First-principles data

Formula	Symmetry	Case	Functional	Remark	Result
InAl5As6	Pm	-	PET-MAD-S 1.6 (machine-learned potential)	-	atomic volume 24 A^3/atom
3R-AgGaO₂	-	vanadium on the silver site, on 1 of 7 sublattice sites	DFT (PBEsol)	-	ΔE_sub 0.3 eV
Ba₈As₄SeS	F4̄3m, no. 216	-	r2SCAN meta-GGA	-	hole effective mass (harmonic mean over directions) 1.731 mₑ; mixing energy relative to Ba₄As₂S and Ba₄As₂Se in the Fd3̄m structure 0.797 meV atom⁻¹
scrutinyite (PbO₂)	-	niobium on the lead site, 12.5% Nb-doped	r2SCAN meta-GGA	-	unit-cell parameter a 5.047 angstrom; unit-cell edge length b 5.974 angstrom; cell parameter along the c axis 5.432 angstrom; average distance from the impurity site to the 6 nearest atoms 2.023 angstrom; volume change per atom -0.422 %
TiAl₂	Pmmn, no. 59	(010) facet, 5.6-Å-thick slab	DFT (PBEsol)	-	workfunction 4.0 eV
BaAl₂Te₄	P4/nbm, no. 125	(101) facet, 10.5-Å-thick slab	WC	doubtful: it includes the strain energy of another functional's geometry	surface energy 0.5 J/m2
Na4AgI5	R-3m	K substituting for Na (site 1 of 2), 1 in 16	HSE06 hybrid DFT	-	calculated maximum bandgap in the neighbourhood of the Fermi energy 3.700 eV; calculated electronic gap between occupied and empty levels 3.700 eV
MnCo₂Ge	Fm3̄m, no. 225	indium on the manganese site, on 1 of 8 sublattice sites	PET-OMat-S (machine-learned potential)	-	ΔE_sub 1.8 eV
YPSe4	-	sheet	r2SCAN meta-GGA	-	E_vac − E_CBM 4.5 eV
Ra4TeSH4	Cmmm	-	vdW-DF2	-	Hill-averaged shear modulus G_H 11.57 GPa; aggregate Young's modulus Y (VRH) 30.68 GPa; frequency of the highest optical mode at Γ in the computed cell 872.9 cm^-1; mixing energy relative to Ra₂TeH₂ and Ra₂SH₂ in the I4/mmm structure 22.16 meV atom⁻¹; Hill-averaged Poisson ratio 0.326; polycrystalline longitudinal sound velocity 2.731 km/s
SrTiSn₃	P6₃/mmc, no. 194	niobium on the titanium site, on 1 of 6 sublattice sites	DFT (PBEsol)	-	DOS within ~0.4 eV of E_F 0.569 states/eV per atom
CoS2O6F2	P-3	-	rVV10	-	maximum local spin moment 2.612 Bohr magnetons
Mn₃Co₅Ni₂	P4/mmm, no. 123	iridium on the cobalt site (site 3 of 3), 20% Ir-doped	optB88-vdW	not the ground state	DOS within ~0.4 eV of E_F 1.433 states/eV per atom; spin polarization P close to the Fermi level -3.53 %
Ga₂Al₂PSb₃	Pmm2, no. 25	-	PET-OMat-S (machine-learned potential)	-	K_0 52 GPa
pyrite-type SnO2	Pa-3	Co substituting for Sn, 1 in 8	DFT (PBEsol)	-	net magnetic moment of the simulation cell (spin only) 1 Bohr magnetons; maximum local spin moment 0.711 Bohr magnetons
TiZn₃	P6₃/mmc, no. 194	-	MS0	doubtful: it includes the strain energy of another functional's geometry	enthalpy of formation -0.2 eV/atom